First-principles data

1. Si(100)-2×1 with the dangling bond of every dimer atom saturated by one Cl, etch step (*Si)2(*SiCl)SnCl + HCl(g) → (*Si)(*SiCl)SnCl2 + *SiH (HCl breaking the Sn-Si back bond; Sn in place of the reacting Si atom), supercell cross-section 1.18 nm²: transition-state theory on HSE06-D3(BJ)//r2SCAN+rVV10 with a ωB97M-V cluster correction (remark: r2SCAN+rVV10 missed its lab check on barriers; a higher saddle may lie on the way; a lower path may exist) log10 of the elementary-step rate per free surface site in s⁻¹ from the gas at p = 1 Torr and T = 25 °C -26.3, log10 of the elementary-step rate per free surface site in s⁻¹ from the gas at p = 1 Torr and T = 250 °C -13.8, log10 of the elementary-step rate per free surface site in s⁻¹ from the gas at p = 1 Torr and T = 600 °C -7.0, log10 of the forward rate constant (s⁻¹) at 25 °C, starting from the adsorbed reactant -19.8, log10 of the forward rate constant (s⁻¹) at 250 °C, starting from the adsorbed reactant -6.4
2. H-covered Si(110) surface, apart from the reacting sites, reaction Si2H6(g) → SiH3* + SiH3* (dissociative adsorption; SiH3 goes to the Ge atom and SiH3 to the Si atom) at two bonded surface atoms (bare Si and bare Ge), periodic surface cell, 1.25 nm²: transition-state theory on HSE06-D3(BJ)//r2SCAN+rVV10 with a CCSD(T) cluster correction (remark: r2SCAN+rVV10 missed its lab check on barriers) common logarithm of the barrier-crossing frequency per free site, in s⁻¹, from the gas at 1 Torr and 400 °C -0.7, common logarithm of the barrier-crossing frequency per free site, in s⁻¹, from the gas at 1 Torr and 600 °C -0.2, common logarithm of the barrier-crossing frequency per free site, in s⁻¹, from the gas at 1 Torr and 800 °C 0.2, common logarithm of the barrier-crossing frequency per free site, in s⁻¹, from the gas at 1 Torr and 1000 °C 0.4, base-10 logarithm of the rate constant (s⁻¹) at 400 °C, with the adsorbed state as the initial state 7.0, base-10 logarithm of the rate constant (s⁻¹) at 600 °C, with the adsorbed state as the initial state 8.1
3. amorphous SiO₂ with 4.1 × 10¹⁴ OH groups/cm², reaction O-H* + Si2H6 → O-SiH2(SiH3)* + H2 (first ligand exchange), slab area 1.45 nm² per cell: transition-state theory on r2SCAN+rVV10 (remark: this method missed its lab check on barriers; one patch of a glass that a learned potential made) common logarithm of the reaction rate in s⁻¹ per open site under 1 Torr of reactant gas at 100 °C -12.4, common logarithm of the reaction rate in s⁻¹ per open site under 1 Torr of reactant gas at 200 °C -9.7, common logarithm of the reaction rate in s⁻¹ per open site under 1 Torr of reactant gas at 300 °C -7.9, common logarithm of the reaction rate in s⁻¹ per open site under 1 Torr of reactant gas at 400 °C -6.6, log_10 k(100 °C) for barrier crossing by the adsorbed reactant (k in s⁻¹) -8.4, log_10 k(200 °C) for barrier crossing by the adsorbed reactant (k in s⁻¹) -4.4